Computed values

Compound	Symmetry	Theory	Remark	E_f [eV atom⁻¹]
ZrTiTe4 (zirconium titanium telluride)	#164	MACE-MPA-0 (machine-learned potential)	doubtful: it includes the strain energy of another functional's geometry	-0.8
PdCuSn8 intermetallic	#21	TPSS	doubtful: it includes the strain energy of another functional's geometry	-0.2
TiMo3Co8 intermetallic	#115	GGA-PBEsol	-	-0.1
WMoS6 (tungsten molybdenum sulfide)	#99	rSCAN	doubtful: it includes the strain energy of another functional's geometry	-0.1
WMoSe4 (tungsten molybdenum selenide)	#187	GGA-PBE	doubtful: it includes the strain energy of another functional's geometry	-0.6
ScSbSe3	#71	GGA-PBE	-	-0.7
Co3Cu intermetallic	#123	DFT-LDA	doubtful: it includes the strain energy of another functional's geometry	0.1
ZrTi2Nb2N5 (zirconium titanium niobium nitride)	#160	r²SCAN	-	-1.6